* MnSn2O5 (Cmcm): r²SCAN net magnetic moment μ 0.0 μB/atom
* Cd₂MnTe₃ (Cm, #8): PBEsol+U net magnetic moment μ 0.0 μB/atom